Relaxed structures from a DFT study of a vacancy of N in BN (F-43m)

They can include metastable forms and reference structures, such as a clean host or a free molecule. Learned potentials proposed many of the starting structures, and made any amorphous part.

A periodic cell (B108N107, charge -1), relaxed in HSE06:
215
Lattice="0 10.8294 0 -10.8294 0 0 0 0 10.8294" pbc="T T T"
B -10.819 0.006 0.009
B -3.612 0.004 0.008
B -1.801 1.817 0.009
B -3.614 7.212 0.009
B -5.425 9.023 0.009
B -1.803 9.025 0.008
N -9.919 0.908 0.906
N -6.326 0.908 0.898
N -2.707 0.913 0.902
N -8.122 2.711 0.902
N -4.516 2.718 0.898
N -0.899 2.718 0.906
N -9.925 4.514 0.902
N -6.319 4.514 0.902
N -2.707 4.514 0.902
N -8.122 6.317 0.902
N -4.516 6.311 0.907
N -0.899 6.311 0.898
N -9.918 8.12 0.898
N -6.325 8.12 0.907
N -2.707 8.116 0.902
N -8.122 9.929 0.902
N -4.521 9.929 0.902
N -0.894 9.929 0.902
B -9.02 0.002 1.806
B -5.425 0.006 1.795
B -1.803 0.004 1.796
B -10.827 1.81 1.806
B -7.222 1.809 1.807
B -3.614 1.818 1.795
B -9.024 3.612 1.807
B -5.416 3.615 1.807
B -1.805 3.617 1.806
B -10.828 5.414 1.807
B -7.219 5.417 1.807
B -3.609 5.413 1.807
B -9.022 7.22 1.807
B -5.417 7.219 1.806
B -1.801 7.212 1.795
B -10.819 9.023 1.795
B -7.224 9.027 1.807
B -3.612 9.025 1.796
N -8.122 0.906 2.712
N -4.526 0.918 2.678
N -0.899 0.908 2.696
N -9.926 2.71 2.711
N -6.32 2.713 2.708
N -2.709 2.717 2.699
N -8.122 4.514 2.71
N -4.513 4.514 2.712
N -0.901 4.515 2.712
N -9.924 6.316 2.708
N -6.318 6.319 2.711
N -2.705 6.312 2.7
N -8.122 8.123 2.712
N -4.515 8.121 2.696
N -0.889 8.111 2.678
N -9.919 9.927 2.699
N -6.324 9.931 2.7
N -2.707 9.929 2.677
B -7.216 0.002 3.615
B -3.629 0.022 3.561
B -9.029 1.804 3.617
B -5.415 1.808 3.609
B -1.81 1.805 3.598
B -7.22 3.612 3.614
B -3.609 3.609 3.615
B -0.003 3.607 3.617
B -9.024 5.417 3.614
B -5.411 5.422 3.617
B -1.805 5.42 3.615
B -7.215 7.225 3.617
B -3.604 7.224 3.599
B 0.001 7.221 3.609
B -9.027 9.027 3.615
B -5.412 9.032 3.599
B -1.785 9.007 3.561
B -0.002 10.826 3.598
N -9.937 0.896 4.512
N -6.309 0.903 4.514
N -2.725 0.908 4.452
N -8.123 2.707 4.516
N -4.51 2.701 4.514
N -0.911 2.699 4.512
N -9.93 4.514 4.516
N -6.314 4.515 4.517
N -2.707 4.514 4.516
N -8.121 6.322 4.517
N -4.503 6.329 4.513
N -0.904 6.327 4.514
N -9.935 8.126 4.514
N -6.307 8.133 4.513
N -2.689 8.122 4.453
N -8.122 9.929 4.516
N -4.515 9.948 4.453
N -0.899 9.911 4.452
B -3.42 9.216 5.256
B -1.991 10.646 5.256
B -7.212 1.8 5.417
B -3.6 1.768 5.416
B -0.043 1.764 5.418
B -9.032 3.604 5.417
B -5.407 3.604 5.417
B -1.809 3.602 5.418
B -7.212 5.424 5.417
B -3.605 5.427 5.419
B -0.007 5.425 5.417
B -9.032 7.229 5.417
B -5.372 7.265 5.419
B -1.815 7.261 5.416
B -7.209 9.031 5.419
B -0.039 9.037 5.416
B -9.034 10.827 5.418
B -5.376 10.822 5.416
N -4.446 0.838 6.319
N -0.969 0.838 6.314
N -8.122 0.9 6.317
N -9.943 2.693 6.316
N -6.301 2.693 6.317
N -2.707 2.693 6.317
N -8.122 4.514 6.317
N -4.508 4.514 6.317
N -0.907 4.514 6.317
N -9.943 6.336 6.317
N -6.301 6.335 6.316
N -2.707 6.336 6.317
N -8.122 8.128 6.317
N -4.447 8.19 6.315
N -0.968 8.19 6.319
N -9.944 9.929 6.317
N -6.3 9.929 6.317
B -9.032 1.8 7.217
B -5.372 1.764 7.216
B -1.815 1.768 7.218
B -7.212 3.604 7.217
B -3.605 3.602 7.215
B -0.007 3.604 7.217
B -9.032 5.424 7.217
B -5.407 5.425 7.217
B -1.809 5.427 7.215
B -7.212 7.229 7.217
B -3.6 7.261 7.218
B -0.043 7.265 7.216
B -9.035 9.031 7.215
B -5.376 9.036 7.218
B -7.209 10.827 7.215
B -0.039 10.822 7.218
B -1.992 9.213 7.377
B -3.424 10.644 7.377
N -9.935 0.902 8.12
N -6.307 0.896 8.121
N -8.122 2.707 8.117
N -4.503 2.699 8.121
N -0.904 2.701 8.12
N -9.93 4.515 8.117
N -6.314 4.514 8.117
N -2.707 4.514 8.118
N -8.123 6.322 8.117
N -4.51 6.327 8.12
N -0.911 6.329 8.121
N -9.937 8.133 8.121
N -6.309 8.126 8.12
N -8.122 9.929 8.118
N -2.689 0.907 8.181
N -2.726 8.121 8.182
N -4.516 9.911 8.182
N -0.9 9.947 8.181
B -9.027 0.002 9.019
B -7.215 1.804 9.017
B -3.604 1.805 9.035
B 0.001 1.808 9.025
B -9.024 3.612 9.019
B -5.411 3.607 9.017
B -1.805 3.609 9.019
B -7.22 5.417 9.019
B -3.609 5.42 9.019
B -0.003 5.422 9.017
B -9.029 7.225 9.017
B -5.415 7.221 9.025
B -1.81 7.224 9.035
B -7.217 9.027 9.019
B -0.002 9.032 9.035
B -5.413 10.826 9.035
B -1.785 0.022 9.072
B -3.629 9.007 9.072
N -8.122 0.906 9.922
N -4.515 0.907 9.938
N -9.924 2.712 9.926
N -6.318 2.71 9.923
N -2.706 2.717 9.934
N -8.122 4.514 9.924
N -4.513 4.514 9.922
N -0.901 4.514 9.922
N -9.926 6.319 9.923
N -6.32 6.316 9.926
N -2.709 6.312 9.935
N -8.122 8.123 9.922
N -0.899 8.121 9.938
N -9.919 9.931 9.934
N -6.325 9.927 9.935
N -0.889 0.918 9.956
N -4.526 8.11 9.956
N -2.707 9.929 9.957
B -7.224 0.002 10.827
B -9.022 1.809 10.827
B -5.417 1.81 10.828
B -10.828 3.614 10.827
B -7.22 3.612 10.826
B -3.609 3.617 10.827
B -9.024 5.417 10.826
B -5.416 5.414 10.827
B -1.805 5.412 10.827
B -10.827 7.219 10.828
B -7.222 7.22 10.827
B -9.02 9.027 10.827

A periodic cell (B108N107, net moment 1 μB), relaxed in HSE06:
215
Lattice="0 10.8294 0 -10.8294 0 0 0 0 10.8294" pbc="T T T"
B -0.003 0.003 -0.001
B -1.821 1.822 0.004
B -7.203 7.203 0.004
B -9.021 9.021 -0.001
B -3.645 3.641 0.092
B -5.383 5.38 0.092
N -9.926 0.904 0.9
N -6.315 0.91 0.898
N -2.712 0.907 0.903
N -8.115 2.71 0.898
N -4.519 2.708 0.927
N -0.907 2.712 0.903
N -9.927 4.512 0.9
N -6.317 4.505 0.927
N -2.71 4.519 0.925
N -8.118 6.313 0.903
N -4.506 6.314 0.925
N -0.91 6.314 0.898
N -9.928 8.12 0.899
N -6.313 8.117 0.903
N -2.71 8.114 0.898
N -8.12 9.928 0.9
N -4.512 9.927 0.9
N -0.904 9.926 0.899
B -9.024 0 1.802
B -5.414 0.002 1.802
B -1.805 0 1.802
B -7.218 1.806 1.804
B -3.61 1.801 1.815
B 0 1.805 1.802
B -9.023 3.611 1.802
B -5.42 3.604 1.825
B -1.802 3.61 1.814
B -7.224 5.414 1.815
B -3.604 5.42 1.824
B -0.002 5.414 1.801
B -9.024 7.219 1.802
B -5.414 7.223 1.814
B -1.806 7.218 1.804
B -7.219 9.024 1.802
B -3.61 9.022 1.801
B 0 9.024 1.802
N -8.122 0.902 2.706
N -4.513 0.899 2.711
N -0.902 0.902 2.705
N -9.926 2.707 2.704
N -6.321 2.703 2.718
N -2.706 2.706 2.713
N -8.126 4.512 2.711
N -4.512 4.512 2.719
N -0.899 4.513 2.711
N -9.928 6.317 2.704
N -6.319 6.319 2.713
N -2.704 6.321 2.717
N -8.123 8.123 2.705
N -4.512 8.125 2.711
N -0.902 8.122 2.705
N -9.927 9.927 2.705
N -6.318 9.928 2.704
N -2.707 9.926 2.704
B -7.22 -0.001 3.608
B 0.001 0 3.609
B -9.025 1.804 3.608
B -5.416 1.801 3.614
B -1.803 1.803 3.61
B -10.826 3.61 3.609
B -7.223 3.608 3.614
B -3.609 3.609 3.614
B -9.027 5.415 3.609
B -5.415 5.416 3.614
B -1.801 5.417 3.613
B -7.222 7.222 3.61
B -3.608 7.224 3.613
B 0.001 7.221 3.608
B -9.025 9.025 3.609
B -5.415 9.027 3.609
B -1.804 9.025 3.608
B -3.609 10.827 3.609
N -9.927 0.902 4.512
N -6.319 0.899 4.514
N -2.706 0.899 4.511
N -8.125 2.706 4.514
N -4.512 2.704 4.512
N -0.899 2.706 4.511
N -9.927 4.512 4.512
N -6.32 4.512 4.512
N -2.704 4.512 4.512
N -8.126 6.319 4.511
N -4.512 6.321 4.512
N -0.899 6.319 4.513
N -9.927 8.123 4.512
N -6.319 8.126 4.511
N -2.706 8.126 4.513
N -8.123 9.927 4.512
N -4.512 9.927 4.512
N -0.902 9.927 4.512
B -9.025 0 5.415
B -1.804 0 5.416
B -7.221 1.803 5.414
B -3.608 1.801 5.41
B 0.001 1.804 5.416
B -9.027 3.61 5.415
B -5.415 3.609 5.41
B -1.801 3.608 5.41
B -10.826 5.415 5.414
B -7.223 5.417 5.41
B -3.609 5.416 5.409
B -9.025 7.221 5.416
B -5.416 7.224 5.41
B -1.803 7.222 5.413
B -7.22 9.025 5.416
B -3.609 9.028 5.414
B 0.001 9.025 5.415
B -5.415 10.827 5.415
N -8.122 0.902 6.319
N -4.511 0.9 6.314
N -0.902 0.902 6.319
N -9.928 2.707 6.32
N -6.318 2.706 6.312
N -2.703 2.703 6.307
N -8.125 4.513 6.314
N -4.512 4.513 6.305
N -0.898 4.512 6.313
N -9.926 6.318 6.32
N -6.321 6.321 6.307
N -2.706 6.319 6.311
N -8.122 8.123 6.319
N -4.513 8.126 6.313
N -0.902 8.123 6.319
N -9.927 9.927 6.319
N -6.317 9.926 6.32
N -2.707 9.928 6.32
B -7.219 0.001 7.222
B -3.61 0.002 7.222
B 0 0 7.221
B -9.024 1.806 7.222
B -5.414 1.802 7.21
B -1.806 1.806 7.22
B -7.222 3.61 7.21
B -3.603 3.605 7.199
B -0.002 3.611 7.222
B -9.022 5.414 7.222
B -5.419 5.421 7.199
B -1.8 5.415 7.208
B -7.218 7.219 7.22
B -3.61 7.224 7.208
B 0 7.219 7.221
B -9.024 9.025 7.222
B -5.414 9.023 7.222
B -1.805 9.024 7.221
N -9.927 0.904 8.125
N -6.313 0.908 8.122
N -2.71 0.91 8.126
N -8.117 2.712 8.122
N -4.504 2.71 8.099
N -0.91 2.71 8.126
N -9.927 4.512 8.124
N -6.314 4.52 8.1
N -2.707 4.506 8.096
N -8.114 6.314 8.126
N -4.518 6.317 8.096
N -0.907 6.313 8.121
N -9.926 8.12 8.124
N -6.314 8.115 8.126
N -2.711 8.118 8.121
N -8.12 9.927 8.125
N -4.512 9.927 8.124
N -0.904 9.928 8.124
B -5.379 3.646 8.935
B -3.642 5.383 8.928
B -9.021 0.004 9.025
B -5.413 0.004 9.026
B -1.809 0.004 9.026
B -7.203 1.822 9.021
B -3.617 1.822 9.027
B -0.004 1.809 9.026
B -9.021 3.612 9.026
B -1.822 3.618 9.026
B -7.202 5.407 9.027
B -0.003 5.413 9.025
B -9.02 7.216 9.026
B -5.406 7.203 9.027
B -1.821 7.203 9.02
B -7.215 9.02 9.026
B -3.611 9.021 9.025
B -0.003 9.021 9.024
N -8.112 0.913 9.926
N -4.512 0.911 9.927
N -0.912 0.913 9.928
N -9.927 2.71 9.927
N -6.274 2.751 9.919
N -2.751 2.75 9.935
N -8.114 4.512 9.927
N -0.911 4.512 9.926
N -9.927 6.315 9.927
N -6.274 6.274 9.935
N -2.75 6.274 9.917
N -8.112 8.112 9.928
N -4.512 8.114 9.927
N -0.912 8.112 9.925
N -9.927 9.927 9.927
N -6.315 9.927 9.927
N -2.71 9.927 9.927
B -7.215 0.004 10.827
B -3.611 0.003 10.828
B -9.02 1.809 10.827
B -5.407 1.822 10.827
B -7.203 3.618 10.827
B -0.003 3.612 10.827
B -9.021 5.413 10.828
B -1.822 5.407 10.826
B -3.618 7.202 10.826
B -0.004 7.216 10.827
B -5.413 9.021 10.828
B -1.809 9.02 10.827

A periodic cell (B108N107, charge +3), relaxed in HSE06:
215
Lattice="0 10.8294 0 -10.8294 0 0 0 0 10.8294" pbc="T T T"
B -9.026 1.804 0
B -1.766 1.766 0.028
B -10.818 3.607 0.003
B -9.035 5.418 0.003
B -10.828 7.22 0
B -7.258 7.259 0.028
B -9.03 9.031 0.004
B -5.417 9.035 0.003
B -1.804 9.026 0
B -10.823 10.824 0.004
B -7.22 10.828 0
B -3.607 10.819 0.003
B -3.396 3.396 0.213
B -5.628 5.628 0.213
N -9.923 0.902 0.902
N -6.31 0.911 0.895
N -2.701 0.894 0.909
N -8.114 2.714 0.895
N -4.506 2.721 0.888
N -0.894 2.701 0.909
N -9.927 4.512 0.902
N -6.303 4.518 0.888
N -2.721 4.506 0.889
N -8.13 6.324 0.909
N -4.518 6.304 0.889
N -0.911 6.31 0.895
N -9.931 8.122 0.902
N -6.324 8.13 0.909
N -2.714 8.114 0.895
N -8.122 9.931 0.902
N -4.512 9.927 0.902
N -0.902 9.923 0.902
B -9.024 0.001 1.808
B -10.815 1.795 1.815
B -7.217 1.807 1.802
B -3.581 1.766 1.843
B -9.026 3.61 1.805
B -5.405 3.619 1.823
B -1.766 3.582 1.843
B -10.828 5.415 1.805
B -7.258 5.443 1.843
B -3.619 5.405 1.823
B -9.038 7.23 1.815
B -1.807 7.218 1.802
B -5.443 7.259 1.843
B -7.23 9.038 1.815
B -3.609 9.026 1.805
B 0 9.024 1.808
B -5.415 10.828 1.805
B -1.794 10.816 1.815
N -8.118 0.906 2.703
N -4.51 0.902 2.708
N -0.899 0.899 2.711
N -9.923 2.707 2.707
N -6.31 2.714 2.699
N -2.701 2.701 2.715
N -8.123 4.514 2.708
N -4.512 4.512 2.71
N -0.901 4.51 2.708
N -9.931 6.317 2.707
N -6.324 6.324 2.715
N -2.714 6.31 2.699
N -8.125 8.126 2.711
N -4.514 8.123 2.708
N -0.906 8.118 2.703
N -9.927 9.927 2.707
N -6.317 9.931 2.707
N -2.707 9.923 2.707
B -7.222 0.001 3.609
B -9.024 1.802 3.609
B -5.415 1.804 3.611
B -1.794 1.795 3.623
B -10.823 3.605 3.615
B -7.22 3.61 3.611
B -3.606 3.607 3.62
B -9.03 5.42 3.615
B -5.418 5.418 3.62
B -1.804 5.415 3.611
B -7.23 7.23 3.623
B -3.609 7.22 3.611
B 0 7.223 3.609
B -9.028 9.028 3.613
B -5.419 9.031 3.615
B -1.801 9.024 3.609
B -10.826 10.826 3.613
B -3.605 10.824 3.615
N -9.927 0.903 4.512
N -6.317 0.902 4.508
N -2.707 0.902 4.516
N -8.122 2.707 4.508
N -4.512 2.707 4.512
N -0.902 2.707 4.516
N -9.927 4.512 4.512
N -6.317 4.512 4.512
N -2.707 4.512 4.512
N -8.122 6.317 4.516
N -4.512 6.317 4.512
N -0.902 6.317 4.508
N -9.927 8.122 4.512
N -6.317 8.122 4.516
N -2.707 8.122 4.508
N -8.122 9.927 4.512
N -4.512 9.927 4.512
N -0.902 9.927 4.512
B -1.801 0.001 5.415
B -7.23 1.795 5.401
B -3.609 1.805 5.413
B 0 1.802 5.415
B -9.03 3.605 5.408
B -5.418 3.607 5.404
B -1.804 3.61 5.413
B -10.823 5.42 5.408
B -7.22 5.415 5.413
B -3.606 5.418 5.404
B -9.024 7.223 5.415
B -5.415 7.22 5.413
B -1.794 7.231 5.401
B -10.826 9.028 5.411
B -7.222 9.024 5.415
B -3.605 9.031 5.408
B -9.028 10.826 5.411
B -5.419 10.824 5.408
N -8.125 0.899 6.313
N -4.514 0.902 6.316
N -0.906 0.906 6.321
N -9.931 2.707 6.317
N -6.324 2.701 6.309
N -2.714 2.715 6.325
N -8.123 4.51 6.316
N -4.512 4.512 6.315
N -0.902 4.514 6.316
N -9.923 6.317 6.317
N -6.31 6.31 6.325
N -2.7 6.324 6.309
N -8.118 8.118 6.321
N -4.51 8.123 6.316
N -0.899 8.126 6.313
N -9.927 9.927 6.317
N -6.317 9.923 6.317
N -2.707 9.931 6.317
B -3.609 -0.001 7.219
B 0 0.001 7.216
B -9.038 1.795 7.209
B -5.442 1.766 7.181
B -1.807 1.807 7.221
B -10.828 3.61 7.219
B -7.258 3.582 7.181
B -3.619 3.619 7.201
B -9.025 5.415 7.219
B -5.405 5.405 7.2
B -1.766 5.443 7.18
B -10.815 7.231 7.209
B -7.217 7.218 7.221
B -3.581 7.259 7.18
B -9.024 9.024 7.216
B -5.415 9.026 7.219
B -1.794 9.039 7.209
B -7.23 10.816 7.209
N -9.931 0.902 8.122
N -6.324 0.894 8.115
N -2.714 0.911 8.129
N -8.13 2.701 8.115
N -4.518 2.721 8.136
N -0.911 2.715 8.129
N -9.927 4.512 8.122
N -6.303 4.506 8.136
N -2.721 4.518 8.136
N -8.114 6.31 8.129
N -4.506 6.303 8.136
N -0.894 6.324 8.115
N -9.923 8.122 8.122
N -6.31 8.114 8.129
N -2.7 8.13 8.115
N -8.122 9.923 8.122
N -4.512 9.927 8.122
N -0.902 9.931 8.122
B -5.628 3.396 8.811
B -3.397 5.628 8.811
B -1.804 -0.001 9.024
B -10.828 1.804 9.024
B -7.258 1.766 8.996
B -3.619 1.786 9.034
B -9.035 3.607 9.021
B -1.786 3.619 9.034
B -10.818 5.418 9.021
B -7.238 5.405 9.034
B -9.025 7.22 9.024
B -5.405 7.239 9.034
B -1.766 7.259 8.996
B -10.823 9.031 9.019
B -7.22 9.026 9.024
B -3.606 9.036 9.021
B -9.03 10.824 9.019
B -5.418 10.819 9.021
N -8.123 0.902 9.925
N -4.512 0.9 9.927
N -0.902 0.902 9.929
N -9.927 2.707 9.927
N -6.303 2.721 9.921
N -2.721 2.721 9.933
N -8.124 4.512 9.927
N -0.9 4.512 9.927
N -9.927 6.317 9.927
N -6.303 6.303 9.933
N -2.721 6.303 9.921
N -8.123 8.123 9.929
N -4.512 8.125 9.927
N -0.902 8.123 9.925
N -9.927 9.927 9.927
N -6.317 9.927 9.927
N -2.707 9.927 9.927
B -5.405 1.786 10.82
B -7.238 3.619 10.82
B -1.786 5.405 10.82
B -3.619 7.239 10.82

A periodic cell (B108N107, charge +2, net moment 1 μB), relaxed in HSE06:
215
Lattice="0 10.8294 0 -10.8294 0 0 0 0 10.8294" pbc="T T T"
B -1.78 1.781 0.016
B -10.822 3.608 0.001
B -9.031 5.417 0.001
B -7.243 7.244 0.016
B -9.027 9.029 0.002
B -5.416 9.032 0.001
B -10.825 10.826 0.002
B -3.607 10.823 0.001
B -3.468 3.469 0.14
B -5.555 5.556 0.14
N -9.924 0.903 0.901
N -6.312 0.909 0.896
N -2.703 0.899 0.905
N -8.115 2.713 0.896
N -4.508 2.718 0.891
N -0.898 2.704 0.905
N -9.926 4.513 0.901
N -6.306 4.516 0.891
N -2.717 4.509 0.891
N -8.125 6.321 0.905
N -4.515 6.307 0.891
N -0.908 6.312 0.896
N -9.929 8.122 0.901
N -6.32 8.126 0.905
N -2.712 8.116 0.896
N -8.121 9.93 0.901
N -4.512 9.927 0.901
N -0.902 9.925 0.901
B -9.023 0.001 1.805
B -5.414 0 1.804
B -10.82 1.799 1.81
B -7.217 1.807 1.802
B -3.592 1.781 1.828
B -9.025 3.61 1.804
B -5.408 3.616 1.816
B -1.78 3.593 1.828
B -10.828 5.415 1.804
B -7.243 5.433 1.828
B -3.615 5.409 1.816
B -9.032 7.226 1.81
B -5.432 7.244 1.828
B -1.806 7.219 1.802
B -7.225 9.033 1.81
B -3.609 9.026 1.804
B 0 9.024 1.805
B -1.798 10.822 1.81
N -8.119 0.905 2.704
N -4.51 0.903 2.706
N -0.9 0.901 2.708
N -9.924 2.708 2.706
N -6.312 2.713 2.7
N -2.703 2.704 2.71
N -8.121 4.514 2.706
N -4.512 4.513 2.707
N -0.902 4.511 2.706
N -9.929 6.317 2.706
N -6.32 6.321 2.71
N -2.712 6.312 2.7
N -8.123 8.124 2.708
N -4.513 8.122 2.706
N -0.904 8.12 2.704
N -9.926 9.927 2.706
N -6.316 9.93 2.706
N -2.707 9.925 2.706
B -7.221 0.001 3.608
B -9.023 1.803 3.608
B -5.414 1.805 3.609
B -1.798 1.799 3.617
B -10.825 3.607 3.612
B -7.219 3.61 3.609
B -3.607 3.608 3.615
B -9.027 5.418 3.612
B -5.416 5.417 3.615
B -1.804 5.415 3.609
B -7.225 7.226 3.617
B -3.609 7.22 3.609
B 0 7.222 3.608
B -9.026 9.027 3.611
B -5.417 9.029 3.612
B -1.802 9.024 3.608
B -10.827 10.828 3.611
B -3.606 10.826 3.612
N -9.926 0.903 4.511
N -6.316 0.903 4.509
N -2.707 0.903 4.514
N -8.121 2.708 4.509
N -4.512 2.708 4.511
N -0.902 2.708 4.514
N -9.926 4.513 4.511
N -6.316 4.512 4.511
N -2.707 4.513 4.511
N -8.121 6.317 4.514
N -4.512 6.317 4.511
N -0.902 6.317 4.509
N -9.926 8.122 4.511
N -6.316 8.122 4.514
N -2.707 8.122 4.509
N -8.121 9.927 4.511
N -4.512 9.927 4.511
N -0.902 9.927 4.511
B -1.802 0.001 5.414
B -7.225 1.799 5.405
B -3.609 1.805 5.413
B 0 1.803 5.414
B -9.027 3.607 5.41
B -5.416 3.608 5.407
B -1.804 3.61 5.413
B -10.825 5.418 5.41
B -7.219 5.415 5.413
B -3.607 5.417 5.407
B -9.023 7.222 5.414
B -5.414 7.22 5.413
B -1.798 7.226 5.405
B -10.827 9.027 5.411
B -7.221 9.024 5.414
B -3.606 9.029 5.41
B -9.026 10.828 5.411
B -5.417 10.826 5.41
N -8.123 0.901 6.314
N -4.513 0.903 6.316
N -0.904 0.905 6.319
N -9.929 2.708 6.316
N -6.32 2.704 6.312
N -2.712 2.713 6.322
N -8.121 4.511 6.316
N -4.512 4.513 6.315
N -0.902 4.514 6.316
N -9.924 6.317 6.316
N -6.311 6.312 6.322
N -2.703 6.321 6.312
N -8.119 8.12 6.319
N -4.51 8.122 6.316
N -0.9 8.124 6.314
N -9.926 9.927 6.316
N -6.316 9.925 6.316
N -2.707 9.93 6.316
B -3.609 0 7.218
B 0 0.001 7.217
B -9.032 1.799 7.212
B -5.432 1.781 7.194
B -1.806 1.807 7.22
B -10.828 3.61 7.218
B -7.243 3.593 7.194
B -3.615 3.616 7.206
B -9.024 5.415 7.218
B -5.408 5.409 7.206
B -1.78 5.433 7.194
B -10.82 7.226 7.212
B -7.217 7.218 7.22
B -3.591 7.244 7.194
B -9.023 9.024 7.217
B -5.414 9.026 7.218
B -1.798 9.033 7.212
B -7.225 10.822 7.212
N -9.929 0.903 8.121
N -6.32 0.899 8.118
N -2.712 0.909 8.126
N -8.125 2.704 8.118
N -4.515 2.718 8.131
N -0.908 2.713 8.126
N -9.926 4.513 8.121
N -6.306 4.509 8.131
N -2.717 4.516 8.132
N -8.115 6.312 8.126
N -4.508 6.307 8.132
N -0.898 6.321 8.117
N -9.924 8.122 8.121
N -6.311 8.116 8.126
N -2.703 8.126 8.117
N -8.121 9.925 8.121
N -4.512 9.927 8.121
N -0.902 9.93 8.121
B -5.555 3.469 8.882
B -3.468 5.556 8.882
B -1.804 0 9.023
B -10.828 1.805 9.023
B -7.243 1.781 9.006
B -3.615 1.793 9.029
B -9.031 3.608 9.021
B -1.792 3.616 9.029
B -10.822 5.417 9.021
B -7.231 5.409 9.029
B -9.024 7.22 9.023
B -5.408 7.232 9.029
B -1.78 7.244 9.006
B -10.825 9.029 9.02
B -7.219 9.026 9.023
B -3.607 9.032 9.021
B -9.027 10.826 9.02
B -5.416 10.823 9.021
N -8.121 0.903 9.924
N -4.512 0.902 9.926
N -0.902 0.903 9.927
N -9.926 2.708 9.926
N -6.306 2.718 9.922
N -2.717 2.718 9.929
N -8.122 4.513 9.926
N -0.901 4.513 9.926
N -9.926 6.317 9.926
N -6.306 6.307 9.929
N -2.717 6.307 9.922
N -8.121 8.122 9.927
N -4.512 8.123 9.926
N -0.902 8.122 9.924
N -9.926 9.927 9.926
N -6.316 9.927 9.926
N -2.707 9.927 9.926
B -7.219 0 10.828
B -9.025 1.805 10.828
B -5.408 1.793 10.822
B -7.231 3.616 10.822
B -1.792 5.409 10.822
B -10.828 7.22 10.828
B -3.615 7.232 10.822
B -1.804 9.026 10.828
